Computed values

According to r2SCAN, KPdZrF7 (Pnna) has an average net Bader charge per K atom of 0.92 e, an average net Bader charge per Pd atom of 1.36 e, an average net Bader charge per Zr atom of 2.88 e and an average net Bader charge per F atom of -0.74 e.

According to r2SCAN, TiNiPt<sub>6</sub> (P4/mmm) has an electronic density of states N(E<sub>F</sub>) with SO coupling of 0.97 per eV per atom and a cohesive energy with SOC of 5.53 eV/atom.

At the r2SCAN level, V<sub>2</sub>Rh<sub>3</sub>Ir<sub>3</sub> (Pmmm) shows a calculated E<sub>g</sub> (with SOC) of 0.00 eV.

According to r2SCAN, CsKU<sub>2</sub>O<sub>7</sub> (P4/mmm) has an energy offset between the first and second valence bands of 0.24 eV.

At the r2SCAN level, V6FePd (Pm-3) shows a N(E<sub>F</sub>) of 0.69 per eV per atom.

At the r2SCAN level, Ti<sub>2</sub>NiAs<sub>2</sub> (P6<sub>3</sub>/mmc) shows an absorption cross section per unit volume of a small sphere in water from 400 to 700 nm of 15 μm²/μm³ and an absorption cross section per unit volume of a small sphere in water from 700 to 1350 nm of 5.6 μm²/μm³.

At the r²SCAN+U level, PbAc<sub>2</sub>CoO<sub>6</sub> (P2<sub>1</sub>/c) shows an E above hull of 38 meV atom⁻¹, a density ρ of 9.38 g/cm^3 and a heat of formation with spin-orbit effects included of -2.470 eV/atom.

According to r2SCAN, MnFe<sub>3</sub>N<sub>4</sub> (I-42m) has a bulk elastic modulus of 159 GPa.

According to r2SCAN, CaNiGe<sub>3</sub> (Cmmm) has an average interband dielectric loss factor ε″ over the 800–2500 nm band of 24.

At the r2SCAN level, Sr<sub>2</sub>Pt<sub>2</sub>GaSn<sub>3</sub> (Cm) shows an average net Bader charge per Sr atom of 1.38 e, an average net Bader charge per Pt atom of -1.47 e, an average net Bader charge per Ga atom of 0.13 e and an average net Bader charge per Sn atom of 0.02 e.

At the r2SCAN level, Ba<sub>2</sub>ZnGa<sub>3</sub> (Cm) shows a shear elastic modulus of 20.9 GPa, an elastic modulus of 52.0 GPa, a Poisson's ratio σ of 0.24, a density ρ of 5.89 g/cm^3, a K of 30.9 GPa and a universal anisotropic index of 2.5.

At the r²SCAN+rVV10 level, C4H14Cl2NO8Sm (P21) shows a stiffness matrix element C<sub>46</sub> of -2.0 GPa.

At the r²SCAN+rVV10 level, BaAgSe<sub>2</sub> (P4/mmm) shows a ΔH<sub>f</sub> of -1.20 eV/atom.

At the r2SCAN level, SmCd<sub>2</sub> (P6/mmm) shows a total magnetization excluding 4f moments of 0.24 μB per formula unit, a magnetisation excluding the 4f contribution of 0.038 T and a P(E<sub>F</sub>) in % without 4f magnetic moments of 16.

At the r2SCAN level, Pd3Ge4 (R-3m) shows an average net Bader charge per Pd atom of -0.45 e and an average net Bader charge per Ge atom of 0.34 e.

According to r2SCAN, ordered Sr<sub>0.5</sub>Ca<sub>0.5</sub>AlSiN<sub>3</sub> (P1) has an absolute value of the nuclear quadrupole coupling constant of calcium of 2.30 MHz and a frequency of the uppermost Ca NQR line of 0.492 MHz.